We ran rev-vdW-DF2 on a sheet of Ge2Sb2S5 (bilayer, 180° twist, S above subsurface S) and found that its binding energy of the two layers is 0.304 J/m².

We ran PET-MAD-S 1.6+D3(BJ) (machine-learned potential) on a sheet of gallium sulfide GaS (2L, θ = 180°, S atop Ga) and found that its binding energy of the two layers is 0.307 J/m².

When a sheet of ZnIn2S4 (two layers, turned 180°, S over Zn) is calculated with PBE+D3(BJ), the binding energy of the two layers is 0.493 J/m².

When a sheet of platinum oxide PtO2 (bilayer, 180° twist, O above subsurface O) is calculated with vdW-DF-C09, the binding energy of the two layers is 0.651 J/m².

When a sheet of tin sulfide SnS2 (parallel bilayer, S-on-S stacking) is calculated with LDA, the binding energy of the two layers is 0.066 J/m².

When a sheet of bismuth telluride Bi2Te3 (parallel-stacked bilayer, Te on top of Bi) is calculated with SevenNet-0+D3(BJ) (machine-learned potential), the binding energy of the two layers is 0.369 J/m².

We ran rev-vdW-DF2 on a sheet of C (bilayer, 0° twist, C at the hollow site) and found that its binding energy of the two layers is 0.332 J/m².

When a sheet of GeSb2Se4 (two layers, turned 180°, Se over Se) is calculated with rev-vdW-DF2, the binding energy of the two layers is 0.199 J/m².

We ran rev-vdW-DF2 on a sheet of ordered In0.5Ga0.5S (parallel bilayer, S-on-S stacking) and found that its binding energy of the two layers is 0.160 J/m².

We ran LDA+SOC on a sheet of BSb (parallel-stacked bilayer, Sb on top of B) and found that its binding energy of the two layers is 0.469 J/m².

When a sheet of BiSbSeTe2 (two layers, turned 180°, Te over Se) is calculated with r²SCAN+D3(BJ), the binding energy of the two layers is 0.308 J/m².

When a sheet of ordered AlSe0.5S0.5 (parallel-stacked bilayer, Se on top of S) is calculated with PBE+D3(BJ), the binding energy of the two layers is 0.190 J/m².

We ran PBE+D3(BJ) on a sheet of Cd2PCl (bilayer, 0° twist, Cd at the hollow site) and found that its binding energy of the two layers is 0.188 J/m².

When a sheet of molybdenum selenide MoSe2 (parallel bilayer, Se-on-Se stacking) is calculated with LDA, the binding energy of the two layers is 0.085 J/m².

When a sheet of SbGaSe2S (parallel-stacked bilayer, Se on top of S) is calculated with r²SCAN+rVV10 (remark: doubtful: it includes the strain energy of another functional's geometry), the binding energy of the two layers is 0.172 J/m².

When a sheet of Cr2S2Se (parallel bilayer, S-on-S stacking) is calculated with PBE+D3(BJ) (remark: doubtful: the reference from which the result counts may be unsound), the binding energy of the two layers is 0.507 J/m².

When a sheet of GeBi2SeTe3 (2L, θ = 180°, Se atop Bi) is calculated with r²SCAN+rVV10 (remark: doubtful: it includes the strain energy of another functional's geometry), the binding energy of the two layers is 0.267 J/m².

When a sheet of hafnium selenide HfSe2 (bilayer, one layer rotated by 180°, Se directly above Se) is calculated with LDA, the binding energy of the two layers is 0.108 J/m².

We ran rev-vdW-DF2 on a sheet of WS2 (two layers, parallel, S over S) and found that its binding energy of the two layers is 0.263 J/m².

We ran LDA on a sheet of MoSTe (two layers, parallel, Te over Mo) and found that its binding energy of the two layers is 0.326 J/m².

When a sheet of AsSbSe2Te (parallel bilayer, Se-on-Se stacking) is calculated with PBE+D3(BJ), the binding energy of the two layers is 0.244 J/m².

When a sheet of SnSiCS (two layers, turned 180°, Sn over Sn) is calculated with PBE+D3(BJ), the binding energy of the two layers is 0.360 J/m².

When a sheet of ZrNBr (parallel-stacked bilayer, Br on top of Zr) is calculated with PET-OMat-S+D3(BJ) (machine-learned potential), the binding energy of the two layers is 0.308 J/m².

We ran rev-vdW-DF2 on a sheet of BN (parallel bilayer, N-on-N stacking) and found that its binding energy of the two layers is 0.246 J/m².

We ran MACE-MPA-0+D3(BJ) (machine-learned potential) on a sheet of GaSe (two layers, turned 180°, Se over a hollow) and found that its binding energy of the two layers is 0.316 J/m².

When a sheet of Sb2Se2Te (parallel-stacked bilayer, Se on top of Te) is calculated with PBE+D3(BJ), the binding energy of the two layers is 0.247 J/m².

We ran PBE+D3(BJ) on a sheet of WSSe (180°-twisted bilayer with S in the hollow position) and found that its binding energy of the two layers is 0.503 J/m².

When a sheet of WSeTe (two layers, parallel, Te over a hollow) is calculated with PET-MAD-S 1.6+D3(BJ) (machine-learned potential), the binding energy of the two layers is 0.421 J/m².

We ran SevenNet-0+D3(BJ) (machine-learned potential) on a sheet of molybdenum sulfide MoS2 (parallel bilayer, S-on-S stacking) and found that its binding energy of the two layers is 0.412 J/m².

We ran LDA on a sheet of SnBiSbTe4 (bilayer, one layer rotated by 180°, Te directly above Te) and found that its binding energy of the two layers is 0.132 J/m².

We ran PBE+D3(BJ) on a sheet of Zn2PBr (parallel-stacked bilayer, Br on top of Zn) and found that its binding energy of the two layers is 0.287 J/m².

We ran rev-vdW-DF2 on a sheet of InGaSeTe (bilayer, 0° twist, Se at the hollow site) and found that its binding energy of the two layers is 0.251 J/m².